First-principles data

crystal, symmetry, system, functional, bulk modulus [GPa], experimental value
In2O2ClBr, Pmm2, -, MACE-MPA-0+D3(BJ) (machine-learned potential), 26, -
PbSSeZn, #10, -, PET-OMAD-S (machine-learned potential), 59, -
Co3CuNi2Ta2, #65, -, r²SCAN, 245, -
C2InZr3 MAX phase, -, -, PET-OMat-S (machine-learned potential), 128, -
CaO6TeZr, #149, -, r²SCAN, 104, -
CoFeMn, #62, -, PET-OMat-S (machine-learned potential), 130, -
Fe4CoRh, F-43m, -, GGA-PBEsol, 213, -
RhNi7, Fm-3m, -, GGA-PBEsol, 230, -
GaBP2, P-4m2, on the lattice of GaBAs2, r²SCAN, 62, -
AsSbSc2, #227, -, SevenNet-l3i5 (machine-learned potential), 70, -
Li2O6SiW, #146, -, GGA-PBEsol, 103, -
Al3CuP2Te2, #115, -, HSE, 70, -
GeS2, #137, -, MACE-MPA-0+D3(BJ) (machine-learned potential), 18, GeS2 (amorphous): bulk modulus = 13.5 GPa
Al2WO6, P-31m, -, PET-OMat-S+D3(BJ) (machine-learned potential), 247, -
Mo8Pd, #139, -, EAM (force field), 239, -
Pt7Si, Fm-3m, -, r²SCAN, 262, -